Relaxed structures from a DFT study of these cases:
- interstitial S in TaN (P-62m)
- a neutral N vacancy in TaN (P-62m)
- S trapped at a vacancy of N in TaN (P-62m)
- a neutral Ta vacancy in TaN (P-62m); the lowest of the inequivalent Ta sites
- S trapped at a vacancy of Ta in TaN (P-62m); the lowest of the inequivalent Ta sites
- S migration by the interstitial mechanism in TaN (P-62m); at rest S takes a site of N and pushes that atom out

They can include metastable forms, forms that only their symmetry keeps from distorting, and reference structures, such as a clean host or a free molecule. Many lattices were held, and may come from another functional. Learned potentials proposed many of the starting structures, and made any amorphous part.

A supercell (48 N, 1 S and 48 Ta atoms), relaxed in r2SCAN:
97
Lattice="5.2104 -9.0247 0 -5.2104 -9.0247 0 0 0 -11.6517" pbc="T T T"
Ta -0.012 -9.023 -11.65
N 1.614 -15.214 -11.596
N -0.559 -13.527 -11.638
Ta 2.621 -13.495 -11.642
N 4.117 -10.86 -11.648
S -3.25 -9.088 -11.579
Ta 4.915 -9.012 -11.62
N 4.046 -7.164 -11.598
N 1.547 -6.272 -11.649
N -0.555 -4.506 -11.649
Ta 2.607 -4.532 -11.649
N 1.589 -2.789 -11.648
Ta -0.013 -15.027 -10.182
Ta 0.018 -12.043 -10.185
Ta 2.574 -10.536 -10.187
Ta 2.558 -7.506 -10.175
Ta 0.001 -6.004 -10.187
Ta -0.006 -3.011 -10.193
Ta -2.532 -10.676 -10.108
Ta -2.565 -7.397 -10.128
N 1.572 -15.28 -8.711
N -0.559 -13.539 -8.727
Ta 2.612 -13.522 -8.72
N 1.583 -11.768 -8.724
N -0.989 -10.809 -8.695
N 4.183 -10.795 -8.736
N -3.158 -9.03 -8.725
Ta -0.001 -9.024 -8.729
N 2.034 -9.027 -8.727
Ta 5.206 -9.023 -8.734
N 4.178 -7.252 -8.731
N -1.008 -7.244 -8.706
N 1.57 -6.28 -8.721
N -0.559 -4.507 -8.733
Ta 2.609 -4.531 -8.722
N 1.574 -2.773 -8.709
Ta -0.009 -15.045 -7.276
Ta 0.007 -12.037 -7.271
Ta -2.607 -10.538 -7.269
Ta 2.602 -10.532 -7.282
Ta -2.611 -7.516 -7.27
Ta 2.597 -7.518 -7.28
Ta -0.001 -6.015 -7.274
Ta -0.009 -3.005 -7.279
N 1.578 -15.301 -5.827
N -0.559 -13.541 -5.827
N 1.586 -11.767 -5.827
N -1.016 -10.798 -5.831
N 4.181 -10.793 -5.835
N -3.164 -9.03 -5.835
Ta 0.001 -9.026 -5.827
N 2.04 -9.027 -5.834
N -1.026 -7.256 -5.828
N 4.178 -7.258 -5.835
N 1.576 -6.28 -5.833
Ta -2.599 -4.509 -5.83
N -0.56 -4.507 -5.829
Ta 2.608 -4.518 -5.829
N 1.577 -2.754 -5.832
Ta 0 -0.003 -5.844
Ta -0.009 -15.046 -4.381
Ta 0.007 -12.036 -4.382
Ta -2.6 -10.547 -4.394
Ta 2.601 -10.527 -4.375
Ta -2.61 -7.52 -4.386
Ta 2.585 -7.516 -4.385
Ta -0.003 -6.013 -4.382
Ta -0.009 -3.001 -4.377
N 1.605 -15.242 -2.972
N -3.116 -9.079 -2.978
Ta 5.2 -9.031 -2.964
N 4.11 -7.239 -2.972
N -0.554 -13.534 -2.934
N 1.579 -11.759 -2.927
N -0.994 -10.811 -2.946
N 4.175 -10.805 -2.924
Ta -0.004 -9.022 -2.925
N 2.032 -9.021 -2.92
N -1.01 -7.238 -2.946
N 1.563 -6.273 -2.93
Ta -2.587 -4.481 -2.933
N -0.55 -4.502 -2.923
Ta 2.611 -4.526 -2.93
N 1.578 -2.769 -2.941
Ta -0.028 -15.021 -1.457
Ta 0.013 -12.042 -1.463
Ta -2.55 -10.638 -1.528
Ta 2.584 -10.534 -1.466
Ta 2.562 -7.493 -1.466
Ta -2.563 -7.42 -1.507
Ta 0.002 -5.999 -1.464
Ta -0.003 -3.003 -1.46
N 0.637 -16.924 -1.428
N 1.567 -11.758 -0.001
N -1.001 -10.825 0
N 2.026 -9.02 0.001
N -1.023 -7.225 0.001

A supercell (48 N, 1 S and 48 Ta atoms), relaxed in r2SCAN:
97
Lattice="5.2104 -9.0247 0 -5.2104 -9.0247 0 0 0 -11.6517" pbc="T T T"
S 1.682 -15.129 -11.635
N -0.589 -13.52 -11.636
N -3.61 -11.757 -11.646
N 1.56 -11.655 -11.65
N -1.01 -10.799 -11.648
N 4.184 -10.798 -11.639
N -3.103 -9.097 -11.585
Ta 0.016 -9.031 -11.647
N 2.046 -9.004 -11.646
N -0.99 -7.273 -11.638
N 4.093 -7.243 -11.586
N 1.572 -6.271 -11.647
N -0.445 -4.475 -11.65
Ta 2.597 -4.503 -11.646
Ta -2.418 -4.199 -11.64
Ta 0.002 -0.002 -11.598
Ta -0.004 -12.019 -10.189
Ta -2.589 -10.562 -10.177
Ta 2.61 -10.494 -10.181
Ta 2.568 -7.517 -10.175
Ta 0.009 -6.017 -10.188
Ta 0.029 -2.978 -10.18
Ta -0.119 -15.041 -10.127
Ta -2.542 -7.613 -10.128
N 1.582 -15.304 -8.736
N -0.569 -13.524 -8.716
N 1.582 -11.765 -8.735
N -1.014 -10.799 -8.726
N 4.188 -10.79 -8.725
Ta -5.207 -9.028 -8.714
N -3.159 -9.049 -8.702
Ta 0.008 -9.032 -8.725
N 2.041 -9.022 -8.716
N -1.006 -7.26 -8.715
N 4.164 -7.268 -8.701
N 1.572 -6.275 -8.726
Ta -2.595 -4.502 -8.733
N -0.554 -4.509 -8.734
Ta 2.601 -4.512 -8.724
N 1.586 -2.748 -8.718
Ta 0.001 -15.042 -7.271
Ta 0.003 -12.027 -7.276
Ta -2.601 -10.543 -7.273
Ta 2.603 -10.534 -7.279
Ta -2.605 -7.512 -7.271
Ta 2.592 -7.515 -7.273
Ta -0.002 -6.015 -7.276
Ta -0.002 -3.005 -7.279
N 1.585 -15.298 -5.829
N -0.559 -13.534 -5.828
N 1.585 -11.767 -5.828
N -1.016 -10.797 -5.832
N 4.185 -10.795 -5.832
N -3.159 -9.029 -5.834
Ta 0.004 -9.029 -5.828
N 2.043 -9.029 -5.832
N -1.02 -7.256 -5.828
N 4.182 -7.258 -5.834
N 1.573 -6.274 -5.832
Ta -2.598 -4.507 -5.833
N -0.558 -4.507 -5.828
Ta 2.607 -4.515 -5.828
N 1.579 -2.751 -5.832
Ta 0.003 -0.005 -5.839
Ta 0.001 -15.042 -4.388
Ta 0.004 -12.024 -4.379
Ta -2.595 -10.55 -4.388
Ta 2.605 -10.529 -4.373
Ta -2.603 -7.512 -4.387
Ta 2.582 -7.514 -4.39
Ta -0.001 -6.012 -4.38
Ta 0 -3 -4.374
N -0.567 -13.517 -2.95
N -3.117 -9.089 -2.993
N 4.107 -7.251 -2.993
N -3.59 -6.217 -2.973
Ta -0.002 -0.008 -2.966
N -3.62 -11.768 -2.93
N 1.581 -11.753 -2.916
N -1.009 -10.801 -2.921
N 4.183 -10.799 -2.926
Ta 0.011 -9.031 -2.929
N 2.043 -9.017 -2.93
N -0.999 -7.254 -2.95
N 1.569 -6.271 -2.922
Ta -2.581 -4.478 -2.931
N -0.542 -4.505 -2.916
Ta 2.601 -4.509 -2.93
Ta -0.136 -15.023 -1.513
Ta -0.004 -12.023 -1.458
Ta -2.581 -10.548 -1.46
Ta 2.617 -10.49 -1.465
N -4.545 -7.873 -1.452
Ta -2.52 -7.62 -1.512
Ta 2.578 -7.506 -1.461
Ta 0.008 -6.018 -1.459
Ta 0.032 -2.971 -1.465

A supercell (47 N, 1 S and 48 Ta atoms), relaxed in r2SCAN:
96
Lattice="5.2104 -9.0247 0 -5.2104 -9.0247 0 0 0 -11.6517" pbc="T T T"
Ta 0.021 -15.065 -10.188
Ta 0.013 -12.029 -10.194
Ta 2.586 -10.529 -10.19
Ta -2.6 -7.503 -10.19
Ta 2.611 -7.548 -10.188
Ta -0.01 -6.031 -10.194
Ta -2.536 -10.435 -10.131
Ta -0.123 -3.017 -10.131
Ta -2.599 -13.543 -8.739
N -0.556 -13.539 -8.739
Ta 2.597 -13.541 -8.727
N 1.578 -11.77 -8.733
N -1.003 -10.79 -8.716
N 4.166 -10.781 -8.708
Ta -5.206 -9.027 -8.731
N -3.163 -9.002 -8.709
Ta 0.011 -9.018 -8.727
N 2.047 -9.027 -8.727
N -1.021 -7.254 -8.733
N 4.19 -7.262 -8.736
N -3.628 -6.284 -8.728
N 1.581 -6.284 -8.739
N -0.573 -4.528 -8.717
N 1.58 -2.741 -8.737
Ta -0.003 -15.045 -7.282
Ta 0.001 -12.035 -7.278
Ta -2.606 -10.534 -7.272
Ta 2.596 -10.53 -7.275
Ta -2.605 -7.511 -7.275
Ta 2.605 -7.518 -7.282
Ta 0.001 -6.023 -7.278
Ta -0.001 -3.007 -7.272
N 1.578 -15.304 -5.827
Ta -2.603 -13.537 -5.827
N -0.561 -13.54 -5.827
N 1.579 -11.771 -5.827
N -1.02 -10.794 -5.827
N 4.184 -10.791 -5.827
Ta -5.209 -9.023 -5.827
N -3.165 -9.022 -5.827
Ta 0.004 -9.022 -5.827
N 2.045 -9.02 -5.827
N -1.021 -7.254 -5.827
N 4.187 -7.256 -5.827
N 1.584 -6.281 -5.827
Ta -2.606 -4.513 -5.827
N -0.561 -4.515 -5.827
N 1.581 -2.745 -5.827
Ta -0.003 -15.045 -4.372
Ta 0 -12.035 -4.376
Ta -2.606 -10.534 -4.382
Ta 2.595 -10.53 -4.378
Ta -2.605 -7.511 -4.379
Ta 2.605 -7.518 -4.372
Ta 0.001 -6.023 -4.375
Ta -0.001 -3.007 -4.381
Ta -2.599 -13.543 -2.915
N -0.557 -13.539 -2.915
Ta 2.597 -13.541 -2.926
N 1.578 -11.77 -2.921
N -1.003 -10.79 -2.937
N 4.166 -10.781 -2.945
Ta -5.206 -9.027 -2.922
N -3.164 -9.002 -2.945
Ta 0.011 -9.018 -2.926
N 2.047 -9.027 -2.926
N -1.021 -7.254 -2.92
N 4.19 -7.262 -2.917
N -3.628 -6.284 -2.925
N 1.581 -6.284 -2.914
N -0.573 -4.528 -2.936
N 1.58 -2.741 -2.916
Ta 0.021 -15.065 -1.465
Ta 0.013 -12.029 -1.459
Ta 2.586 -10.529 -1.463
Ta -2.536 -10.435 -1.522
Ta -2.6 -7.503 -1.463
Ta 2.611 -7.548 -1.465
Ta -0.01 -6.031 -1.459
Ta -0.123 -3.017 -1.523
Ta -2.453 -13.794 -0.001
N -0.466 -13.566 -0.001
Ta 2.593 -13.548 -0.001
N 1.584 -11.771 -0.001
N -0.99 -10.77 -0.001
N 4.158 -10.796 -0.001
Ta -5.201 -9.035 -0.001
N -3.148 -9.003 -0.001
Ta 0.018 -9.017 -0.001
N 2.053 -9.04 -0.001
N -1.023 -7.259 -0.001
N 4.194 -7.269 -0.001
N 1.561 -6.374 -0.001
N -3.619 -6.297 -0.001
N -0.597 -4.529 -0.001
S 1.639 -2.847 -0.001

A supercell (48 N, 1 S and 47 Ta atoms), relaxed in r2SCAN:
96
Lattice="5.2104 -9.0247 0 -5.2104 -9.0247 0 0 0 -11.6517" pbc="T T T"
N -3.024 -9.025 -11.65
Ta 0.011 -9.025 -11.65
N 1.572 -15.323 -11.644
N -0.559 -13.513 -11.65
N 1.56 -11.782 -11.648
N 4.118 -10.914 -11.646
N -1.002 -10.806 -11.648
N 2.066 -9.025 -11.644
N -1.002 -7.245 -11.648
N 4.117 -7.135 -11.646
N 1.56 -6.269 -11.648
N -0.56 -4.538 -11.65
N 1.573 -2.728 -11.644
S -5.179 -9.026 -10.944
Ta -0.03 -15.013 -10.217
Ta -0.002 -12.032 -10.196
Ta 2.593 -10.57 -10.216
Ta -2.567 -10.523 -10.214
Ta -2.567 -7.528 -10.214
Ta 2.593 -7.481 -10.216
Ta -0.002 -6.018 -10.196
Ta -0.03 -3.038 -10.217
N 1.572 -15.324 -8.765
Ta 0.018 -9.025 -8.751
N 2.064 -9.025 -8.761
Ta -2.611 -4.527 -8.75
N 1.572 -2.727 -8.765
Ta -2.611 -13.523 -8.75
N -0.566 -13.539 -8.742
N 1.586 -11.775 -8.743
N -1.02 -10.789 -8.744
N 4.18 -10.806 -8.744
Ta -5.209 -9.025 -8.668
N -3.148 -9.025 -8.739
N -1.02 -7.262 -8.744
N 4.18 -7.244 -8.744
N 1.586 -6.276 -8.743
N -0.566 -4.512 -8.742
Ta 0.001 -15.045 -7.286
Ta 0 -12.031 -7.285
Ta -2.606 -10.534 -7.286
Ta 2.604 -10.531 -7.287
Ta -2.606 -7.517 -7.286
Ta 2.604 -7.519 -7.287
Ta 0 -6.02 -7.285
Ta 0.001 -3.006 -7.286
N 1.58 -15.308 -5.823
Ta -2.604 -13.533 -5.828
N -0.562 -13.537 -5.827
N 1.582 -11.773 -5.828
N -1.021 -10.791 -5.827
N 4.186 -10.795 -5.815
Ta -5.207 -9.025 -5.762
N -3.162 -9.025 -5.814
Ta 0.009 -9.025 -5.828
N 2.05 -9.025 -5.825
N -1.021 -7.26 -5.827
N 4.186 -7.256 -5.815
N 1.582 -6.278 -5.828
Ta -2.604 -4.517 -5.828
N -0.562 -4.514 -5.827
N 1.58 -2.742 -5.823
Ta -0.008 -15.042 -4.365
Ta -0.002 -12.029 -4.374
Ta -2.602 -10.531 -4.365
Ta 2.604 -10.541 -4.365
Ta -2.602 -7.52 -4.365
Ta 2.604 -7.51 -4.365
Ta -0.002 -6.022 -4.374
Ta -0.008 -3.008 -4.364
N 1.582 -15.305 -2.929
Ta -2.604 -13.533 -2.923
N -0.561 -13.533 -2.923
N 1.579 -11.775 -2.923
N -1.017 -10.792 -2.923
N 4.192 -10.785 -2.901
Ta -5.204 -9.025 -2.943
N -3.17 -9.025 -2.902
Ta 0.012 -9.025 -2.923
N 2.048 -9.025 -2.927
N -1.017 -7.259 -2.923
N 4.192 -7.265 -2.901
N 1.579 -6.276 -2.923
Ta -2.604 -4.517 -2.923
N -0.561 -4.517 -2.922
N 1.582 -2.746 -2.929
Ta -0.005 -15.037 -1.454
Ta -0.002 -12.031 -1.463
Ta -2.598 -10.537 -1.455
Ta 2.597 -10.541 -1.452
Ta -2.598 -7.514 -1.455
Ta 2.597 -7.51 -1.452
Ta -0.002 -6.02 -1.463
Ta -0.005 -3.013 -1.454
Ta -2.606 -13.531 0.001
Ta -2.606 -4.52 0.001

A supercell (48 N, 1 S and 47 Ta atoms), relaxed in r2SCAN:
96
Lattice="5.2104 -9.0247 0 -5.2104 -9.0247 0 0 0 -11.6517" pbc="T T T"
Ta -0.007 -15.044 -10.204
Ta 0.014 -12.031 -10.191
Ta -2.589 -10.531 -10.201
Ta 2.591 -10.52 -10.19
Ta -2.599 -7.521 -10.205
Ta 2.598 -7.501 -10.202
Ta -0.006 -6.007 -10.192
Ta 0.018 -3.01 -10.188
N 4.198 -10.776 -8.752
N -3.166 -9.025 -8.752
N 4.192 -7.263 -8.751
Ta -2.598 -13.532 -8.731
N -0.555 -13.534 -8.735
N -3.621 -11.77 -8.726
N 1.587 -11.773 -8.729
N -1.011 -10.791 -8.733
Ta -5.2 -9.022 -8.709
Ta 0.011 -9.021 -8.732
N 2.047 -9.019 -8.727
N -1.019 -7.254 -8.735
N -3.626 -6.279 -8.726
N 1.579 -6.271 -8.733
Ta -2.602 -4.516 -8.731
N -0.561 -4.511 -8.73
Ta -0.004 -15.043 -7.288
Ta 0.001 -12.029 -7.281
Ta -2.597 -10.528 -7.287
Ta 2.609 -10.535 -7.29
Ta -2.602 -7.518 -7.288
Ta 2.605 -7.506 -7.287
Ta -0.002 -6.02 -7.28
Ta -0.003 -3.002 -7.29
Ta -5.201 -9.018 -5.872
N 1.583 -15.306 -5.827
Ta -2.601 -13.531 -5.826
N -0.558 -13.538 -5.826
N 1.585 -11.771 -5.829
N -1.016 -10.79 -5.827
N 4.19 -10.789 -5.835
N -3.159 -9.026 -5.835
Ta 0.01 -9.023 -5.826
N 2.052 -9.023 -5.83
N -1.022 -7.258 -5.826
N 4.186 -7.254 -5.835
N 1.582 -6.274 -5.826
Ta -2.6 -4.514 -5.827
N -0.559 -4.512 -5.83
N 1.583 -2.74 -5.832
Ta 0.004 -15.049 -4.363
Ta 0.001 -12.033 -4.37
Ta -2.6 -10.533 -4.366
Ta 2.605 -10.531 -4.375
Ta -2.609 -7.517 -4.363
Ta 2.603 -7.516 -4.365
Ta -0.001 -6.02 -4.37
Ta 0.003 -3.005 -4.375
Ta -2.602 -13.524 -2.906
N -0.559 -13.542 -2.913
N -3.63 -11.75 -2.893
N 1.584 -11.775 -2.918
N -1.013 -10.788 -2.91
Ta -5.205 -9.017 -2.949
N -3.16 -9.033 -2.893
Ta 0.015 -9.019 -2.905
N 2.062 -9.019 -2.897
N -1.024 -7.259 -2.911
N 4.181 -7.258 -2.892
N -3.631 -6.289 -2.907
N 1.584 -6.27 -2.912
Ta -2.607 -4.524 -2.91
N -0.562 -4.513 -2.918
N -1.032 -1.787 -2.929
Ta 0.013 -12.039 -1.458
Ta 2.578 -10.555 -1.47
Ta -0.01 -6.01 -1.458
Ta -0.008 -3.041 -1.469
Ta -0.019 -15.041 -1.435
Ta -2.542 -10.529 -1.433
Ta -2.591 -7.535 -1.436
Ta 2.577 -7.465 -1.433
S -0.141 -0.287 -0.599
N 4.186 -10.796 -0.05
Ta -2.591 -13.532 -0.004
N -0.543 -13.511 0
N -3.624 -11.758 -0.01
N 1.593 -11.771 -0.008
N -0.982 -10.806 -0.004
N -3.01 -9.03 -0.008
Ta 0.005 -9.015 -0.004
N 2.057 -9.018 -0.011
N -1.003 -7.229 -0.002
N 4.112 -7.135 -0.011
N -3.639 -6.303 -0.004
N 1.554 -6.254 -0.004
Ta -2.607 -4.524 -0.005
N -0.563 -4.505 -0.007
